Calculations on a (11-20)-oriented rhombohedral BaGaPd$_2$ surface (No. 166) (slab thickness = 8.8 Å) with HSE06 yield a calculated band gap of 0.00 eV.

Calculations on a thin film exposing the (10-10) face of Pt$_2$Sc$_3$ (around 12 angstroms thick, outermost platinum swapped out for palladium) with r2SCAN yield a calculated band gap of 0.00 eV.